DFT results

PtCuAl (010) (Ima2), 9.8 Å thin film
functional: SevenNet-0 (machine-learned potential)
surface energy: 1.20 J/m2

RbC8 (10-10) (P6/mmm), 12.9 Å thin film
functional: PET-MAD-S 1.6 (machine-learned potential)
surface energy: 2.62 J/m2

TaW2Mo (010) (Cmm2), 11.3 Å thin film
functional: DFT (LDA)
remark: doubtful: it includes the strain energy of another functional's geometry
surface energy: 3.37 J/m2

Al4N3F3 (C2), (100) surface, 4.1 Å film
functional: DFT-PBEsol
surface energy: 1.95 J/m2

rhombohedral Bi (11-20) (R-3m), 4.6 Å thin film
functional: PET-OMat-S (machine-learned potential)
surface energy: 0.26 J/m2
measured: Bi (phase not stated): mean surface energy = 0.55 J/m² (523 K, approximate value)

Au (111) (Fm-3m), 7.1 Å thin film
functional: DFT-PBEsol
surface energy: 0.96 J/m2
measured: Au (fcc, Fm-3m): mean surface energy = 1.4 J/m²

InGaP2 (100) (Pmn2_1), 8.1 Å thin film
functional: PET-OMAD-S+D3(BJ) (machine-learned potential)
surface energy: 0.94 J/m2

PtPdSi2 (100) (Pmn2_1), 5.3 Å thin film
functional: DFT-PBE
remark: doubtful: it includes the strain energy of another functional's geometry
surface energy: 1.41 J/m2

IrPtGeSi (Pmn21), (100) surface, 5.4 Å film
functional: MACE-MPA-0 (machine-learned potential)
surface energy: 1.49 J/m2

hcp Cu (0001) (P6_3/mmc), 8.2 Å thin film
functional: DFT-PBE
remark: doubtful: it includes the strain energy of another functional's geometry
surface energy: 1.29 J/m2
measured: Cu (Fm-3m): mean surface energy = 1.67 J/m²

ilmenite ZnSnO3 (0001), 9.4 Å thin film
functional: rigid-ion Morse (force field)
surface energy: 0.88 J/m2

SrMn2As2 (11-20) (P-3m1), 4.0 Å thin film
functional: DFT-PBE
remark: not the ground state; doubtful: it includes the strain energy of another functional's geometry
surface energy: 0.63 J/m2